Relaxed structures from a DFT study of the gas-phase ligand exchange Cu(P(CH3)3)(acac) + SiH2Cl2 → Cu(P(CH3)3)Cl + SiH2ClOC(CH3)(CHC(CH3)(O)); acac: acetylacetonate

They can include metastable forms and fragments. Learned potentials proposed many of the starting structures.

The products' complex (8 C, 2 Cl, 1 Cu, 18 H, 2 O, 1 P and 1 Si atoms, singlet), relaxed in ωB97X-D3(BJ):
33
pbc="F F F"
Cu 0.087 1.435 0.446
C -0.406 -2.029 2.456
H -1.253 -2.619 2.075
H -0.78 -1.03 2.734
H 0.026 -2.505 3.345
C 0.612 -1.838 1.38
O 0.096 -1.427 0.238
C 1.96 -1.979 1.594
H 2.313 -2.287 2.576
C 2.873 -1.389 0.678
C 4.275 -1.076 1.094
H 4.944 -1.086 0.224
H 4.251 -0.054 1.51
H 4.631 -1.762 1.874
O 2.514 -1.022 -0.478
C -2.365 3.435 -0.542
H -1.619 4.205 -0.784
H -2.63 3.538 0.52
H -3.263 3.592 -1.158
P -1.651 1.785 -0.834
C -3.047 0.664 -0.54
H -2.731 -0.363 -0.77
H -3.908 0.932 -1.171
H -3.34 0.72 0.519
C -1.418 1.749 -2.633
H -1.126 0.735 -2.938
H -2.349 2.029 -3.149
H -0.619 2.451 -2.913
Cl -1.039 -1.897 -2.273
Si 0.865 -1.443 -1.301
H 1.007 -0.154 -1.998
H 1.473 -2.722 -1.717
Cl 1.614 1.414 1.935

The reactants' complex (8 C, 2 Cl, 1 Cu, 18 H, 2 O, 1 P and 1 Si atoms, singlet), relaxed in ωB97X-D3(BJ):
33
pbc="F F F"
Cu -0.19 -0.387 -0.524
C 2.994 0.203 2.418
H 2.399 0.968 2.94
H 3.391 -0.51 3.151
H 3.832 0.718 1.926
C 2.137 -0.495 1.394
O 1.53 0.241 0.511
C 2.042 -1.878 1.417
H 2.64 -2.398 2.165
C 1.252 -2.689 0.544
C 1.412 -4.192 0.629
H 1.914 -4.538 -0.289
H 0.419 -4.663 0.657
H 2.004 -4.51 1.498
O 0.426 -2.267 -0.3
C -3.285 0.774 -0.033
H -2.919 1.32 0.848
H -4.164 1.294 -0.446
H -3.575 -0.239 0.28
P -1.947 0.674 -1.261
C -1.746 2.399 -1.792
H -1.37 3.008 -0.958
H -1.008 2.453 -2.604
H -2.705 2.811 -2.142
C -2.766 -0.099 -2.694
H -3.672 0.455 -2.984
H -3.036 -1.135 -2.445
H -2.069 -0.122 -3.544
Cl -0.178 2.107 1.714
Si 1.361 2.22 0.299
H 1.042 1.8 -1.076
H 2.725 2.358 0.826
Cl 1.111 4.319 -0.126
